Computed values

- V3Mo2 (11-20) in No. 166, 8.5 Å film: DFT (LDA) workfunction 4.44 eV